First-principles data

[SevenNet-l3i5 (machine-learned potential)] cubic LiSrIrH6 (F-43m, No. 216): softest optical mode frequency at q = 0 (negative if unstable) = -95.78 cm-1